Computed values

Calculations on CrP2Ru(110) surface [#26] (8.1 Å slab) with HSE yield a magnetization M of 0.83 Bohr magnetons per atom.